1. reaction Ti(Cp)* → Ti(cyclo[CCHCHCHCH])* + H* on Si/Ti-terminated C54-TiSi2(131) (axes a < b < c): rev-vdW-DF2 C-H distance in the transition state (breaking bond) 1.71 Å, magnitude of the transition state's imaginary frequency (rigid slab) 976 cm-1, net Bader charge on the adsorbate in the transition state 0.20 e, zero-point correction to the forward barrier -0.15 eV
2. CH$_{2}$C(CH$_{2}$)CCH* → CH$_{2}$C(CH)CCH* + H* on Ru/Si-terminated RuSi(110) with the CsCl structure: rev-vdW-DF2 C-H distance in the transition state (breaking bond) 1.71 Å, magnitude of the transition state's imaginary frequency (rigid slab) 692 cm-1, net Bader charge on the adsorbate in the transition state -1.73 e, zero-point correction to the forward barrier -0.15 eV